According to r2SCAN, C₃HfTaV (110) (space group I4mm, no. 107) (8.8 Å thick layer) has an E_vac − EF of 3.54 eV.
According to HSE12s, a 2D form of HfPt₂S₃Se₃ (remark: doubtful) has an E_vac − E_CBM of 4.61 eV.
According to PBEsol, the (101) surface of LaPd4Sn2 (space group I4/mcm) (8.8 Å film) has a calculated VBM–CBM gap of 0.00 eV.
At the PET-OMat-S (machine-learned potential) level, Cd₆MgSeTe₆ (space group R3m, no. 160) shows a formation energy per atom of -0.55 eV per atom.
According to r2SCAN, a neutral N interstitial defect (Nᵢ) in CoCu₃Ni₄ (space group P2/m, no. 10) (supercell size: 32 atoms, reference: pure elements) has a formation energy of 0.47 eV.
According to PBEsol, MnRu₃V₂ (101) (space group P4/mmm, no. 123) (11.3 Å thick layer) (remark: not the ground state) has an E_vac − EF of 4.10 eV.
At the HISS level, a neutral Y vacancy (V_Y) in Ga₂YZn₆ (space group P4/mmm, no. 123) (simulation box of 36 atoms) (remark: doubtful) shows a DOS within ~0.4 eV of EF of 0.207 states/eV per atom.
At the MACE-MPA-0 (machine-learned potential) level, Cu₃MgNi₂ (space group R3̄m, no. 166) (remark: without LO-TO splitting) shows a maximum zone-center phonon frequency (no LO-TO splitting) of 324 cm⁻¹.
According to PBEsol, Cd replacing Ca (Cd_Ca) (16-fold site) in Ca₃PdZn₈ (space group C2/m, no. 12) (1 in every 9 substituted) has a DOS within ~0.4 eV of EF of 0.388 states/eV per atom.
At the r²SCAN+rVV10 level, a neutral Co antisite on the Pt site (Co_Pt) (next to 4 Fe, 4 Ni and 4 Pt) in Co₂Fe₄Ni₅Pt₅ (space group Amm2, no. 38) (simulation box of 32 atoms) shows a DOS within ~0.4 eV of EF of 0.545 states/eV per atom, a near-EF spin polarization of -41.98 %, a net spin magnetic moment per cell of 44.92 μ_B and a max. atomic spin moment ms of 3.310 μ_B.
At the r²SCAN+SOC level, Nb₂Si₆Ti (001) (space group C222, no. 21) (19.7 Å thick layer) shows a surface formation energy of 2.37 J m-2.
According to HSE06, K₂NbO₄Rb (space group I4̄2m, no. 121) has an average electron effective mass of 0.59 m_0.
According to r2SCAN, Al₃InZr₈ (space group Imm2, no. 44) has a mass density of 6.092 g/cc, an average nearest-neighbor distance of 2.868 Å, an a of 4.942 Å, a b of 11.93 Å, a cell parameter along the c axis of 8.559 Å and an In–neighbour distance averaged over the 11 closest atoms of 3.116 Å.
According to r2SCAN, Os₂SiTi (space group Fm3̄m, no. 225) has a volume per atom of 13.6 Å3/atom.
At the SOGGA level, a neutral Ru vacancy (V_Ru) (site 1 of 2) in Ru (ruthenium) (space group R3̄m, no. 166) (simulation box of 36 atoms) shows a DOS within ~0.4 eV of EF of 0.887 states/eV per atom.
At the r²SCAN+rVV10 level, Ba4InO (space group I41/a) shows a DOS within ~0.4 eV of EF of 0.907 states/eV per atom.
According to HSEsol, As₂La₃P (001) (space group Immm, no. 71) (12.9 Å thick layer) (remark: doubtful: the gap is so narrow that the bands may be crossed or inverted) has a calculated direct band gap of 0.485 eV.
According to r2SCAN, vanadium replacing Ta in Al₅TaZn₂ (space group C2/m, no. 12) (1 in every 4 substituted) has a DOS within ~0.4 eV of EF of 0.365 states/eV per atom.
At the HLE17 level, a 2D form of MoPtS₆Sn (space group P312, no. 149) (2L) (remark: doubtful: the cells may differ in a second way, such as a distortion that only some of them made, so their differences needn't come from the stated change) shows an ionization potential of 7.23 eV.
According to HSE06+D3, HfSe₆SnTi (space group Cm, no. 8) has a Se–neighbour distance averaged over the 3 closest atoms of 2.640 Å.
According to PBEsol, Fe₂Ni₅ (space group R3̄m, no. 166) has an aggregate shear-wave velocity VS of 3.288 km s⁻¹ and a Debye temperature (elastic) of 498.1 K.
At the r²SCAN+rVV10 level, BrHORb₂ (010) (space group P2₁/m, no. 11) (11.0 Å thick layer) shows an ionization potential of 4.62 eV.
According to SevenNet-0 (machine-learned potential), Sc2Si3 (space group Fdd2) has a formation energy per atom of -0.64 eV per atom.
According to SCAN+rVV10, Nb₅S₂ (110) (space group I4/mmm, no. 139) (4.7 Å thick layer) has an E_vac − EF of 4.05 eV.